Calculated properties

MoO(NH)(OH) bound to the (001) face of β-Mo$_{2}$N terminated by both molybdenum and nitrogen; rev-vdW-DF2; shortest bond from adsorbate Mo to surface Mo: 2.72 Å; shortest bond from adsorbate N to surface Mo: 2.03 Å; shortest bond from adsorbate O to surface Mo: 2.01 Å; Mo-N bond length within the adsorbate: 1.90 Å; N-H bond length within the adsorbate: 1.02 Å; longest Mo-O bond length within the adsorbate: 2.06 Å
Mo((CH3)3CN)(N(CH3)2)2 adsorbed on Mo(110); rev-vdW-DF2; shortest bond from adsorbate Mo to surface Mo: 2.40 Å; shortest bond from adsorbate C to surface Mo: 2.62 Å; shortest bond from adsorbate N to surface Mo: 2.14 Å; longest C-C bond length within the adsorbate: 1.54 Å; longest Mo-N bond length within the adsorbate: 2.14 Å; longest C-N bond length within the adsorbate: 1.50 Å